AgGaP2Se6 (C2) by LDA (remark: doubtful: the gap is so narrow that the bands may be inverted) -> m_h* (harmonic average over directions) 0.499 mₑ
MgCd2ZnS3O (Pm) by MACE-MPA-0 (machine-learned potential) -> S-wave velocity of the polycrystalline material 2.178 km s⁻¹, elastic-constant Debye temperature T_D 263.9 K
Y2RhPd (Fm-3m) by r2SCAN -> volume per atom 20.7 Å^3/atom
B4P2BiSb (P-4m2) by PBEsol -> ΔH_f 0.23 eV per atom
Mg3Pt2PdGa3 (P-62m) by PET-MAD-S 1.6 (machine-learned potential) -> elastic stiffness c44 46.24 GPa, polycrystalline Poisson's ratio ν (Hill average) 0.385, longitudinal wave speed c_L in a polycrystal 4.009 km s⁻¹, S-wave velocity of the polycrystalline material 1.735 km s⁻¹, elastic-constant Debye temperature T_D 227.4 K
ZnWN2 (P63mc) by r2SCAN (remark: without LO-TO splitting) -> maximum zone-center phonon frequency (no LO-TO splitting) 873 1/cm
Ti3NbRu4 (Pmmm) by r2SCAN -> a 3.091 angstrom, lattice parameter b 4.374 angstrom, lattice parameter c 8.734 angstrom, theoretical density 9.010 g/cm3, mean distance to the closest neighbouring atom 2.655 angstrom
K2AlInO4 (P2/m) by SevenNet-0 (machine-learned potential) (remark: without LO-TO splitting) -> maximum zone-center phonon frequency (no LO-TO splitting) 526 1/cm
InAl3As4 (P-43m), uniaxial strain ∥ [001]: -1.6% by r2SCAN -> strain energy E_s 1.383 meV per atom, applied uniaxial stress (σ > 0 for tension) -1.118 GPa
Ca2Co3Zn (R-3m) by PBEsol -> elastic stiffness c13 49.67 GPa, elastic stiffness c33 143.2 GPa, elastic stiffness c44 30.02 GPa, highest spin moment of any atom 1.243 μ_B, polycrystalline Poisson's ratio ν (Hill average) 0.316, longitudinal wave speed c_L in a polycrystal 4.946 km s⁻¹
SrMgO2 (P4/nmm) by r2SCAN -> volume per atom 13.7 Å^3/atom
BeH2 (I-42d) by r2SCAN -> a 4.000 angstrom, lattice parameter c 6.046 angstrom, theoretical density 0.757 g/cm3, mean distance to the closest neighbouring atom 1.426 angstrom, smallest first-neighbour distance of hydrogen 1.426 angstrom, first-shell H bond distance (max.) 1.426 angstrom; vs measured: BeH2 (amorphous): density = 0.65 g/cm³ (298 K)